Simulation summary

When gallium on the phosphorus site in cubic indium monophosphide [F-43m, no. 216] (charge +4, atom: P with 4 In at 2.55 to 2.72 Å and 1 Ga at 2.70 Å, 2.7 Å from the defect) is calculated with HSE06 ΔSCF on r²SCAN geometries (remark: such values missed their lab check, which had only other elements; one k-point can split like atoms by about 0.3 eV), the ΔE_B(P 2p) relative to the perfect crystal is 1.21 eV.

We ran r²SCAN ΔSCF on Sn on P's site in zinc-blende GaP [F-43m] (charge -1, atom: P with 4 Ga at 2.33 to 2.36 Å, 3.9 Å from the defect) (remark: such values missed their lab check, which had only other elements; one k-point can split like atoms by about 0.3 eV) and found that its ΔE_B(P 2p) relative to the perfect crystal is -0.33 eV, its initial-state component of the phosphorus 2p XPS chemical shift, referenced to the defect-free host is -0.32 eV and its final-state term of the P 2p CLS (referenced to the defect-free bulk) is -0.01 eV.

When nitrogen on the oxygen site neighboring phosphorus on the silicon site in zircon-type hafnium(IV) silicate (charge -2, atom: P with 1 N at 1.56 Å, 2 O at 1.63 Å and 1 Si at 2.29 Å, part of the defect) is calculated with r²SCAN ΔSCF (remark: such values missed their lab check, which had only other elements), the P 2p binding energy minus that of phosphorus substituting for silicon in charge state +1 is -4.23 eV, the P 2p BE shift due to initial-state effects, relative to the P-on-Si defect at q = +1 is -3.68 eV and the final-state contribution to the P 2p core-level shift relative to P on the Si site in charge state +1 is -0.55 eV.

When gallium on the silicon site neighboring phosphorus on the germanium site in zinc-blende Si0.5Ge0.5 (an ordered alloy, charge 0, atom: P with 3 Si at 2.33 Å and 1 Ga at 2.44 Å, part of the defect) is calculated with r²SCAN ΔSCF (remark: such values missed their lab check, which had only other elements; one k-point can split like atoms by about 0.3 eV), the P 2p binding energy minus that of phosphorus substituting for germanium in charge state +1 is -0.67 eV, the P 2p BE shift due to initial-state effects, relative to the P-on-Ge defect at q = +1 is -0.70 eV and the final-state contribution to the P 2p core-level shift relative to P on the Ge site in charge state +1 is 0.03 eV.

We ran r²SCAN ΔSCF on aluminum on the silicon site neighboring phosphorus on the silicon site in zirconium(IV) silicate [I41/amd, no. 141] (charge 0, atom: P with 4 O at 1.54 Å, part of the defect) (remark: such values missed their lab check, which had only other elements) and found that its P 2p binding energy minus that of phosphorus substituting for silicon in charge state +1 is -0.27 eV, its P 2p BE shift due to initial-state effects, relative to the P-on-Si defect at q = +1 is -0.27 eV and its final-state contribution to the P 2p core-level shift relative to P on the Si site in charge state +1 is 0.00 eV.

We ran r²SCAN ΔSCF on Cl on Te's site next to P on Te's site in zinc-blende CdTe [F-43m] (charge 0, atom: P with 4 Cd at 2.47 to 2.53 Å, part of the defect) (remark: such values missed their lab check, which had only other elements) and found that its P 2p binding energy minus that of phosphorus substituting for tellurium in charge state -1 is 0.35 eV, its P 2p BE shift due to initial-state effects, relative to the P-on-Te defect at q = -1 is 0.34 eV and its final-state contribution to the P 2p core-level shift relative to P on the Te site in charge state -1 is 0.01 eV.